Calculated properties

When a free-standing 1.09 nm thick (112) film of NbP [I41md] (10 atomic layers, unlike faces with the top one Nb-terminated, with 3.4 N atoms/nm² adsorbed in an ordered layer on the top face) is calculated with r²SCAN (remark: magnetic here, unlike the bulk, perhaps spuriously), the N height above the topmost atom of the film is 0.99 angstrom, the shortest N–P adsorbate–substrate distance is 1.72 angstrom and the shortest N–Nb adsorbate–substrate distance is 2.06 angstrom.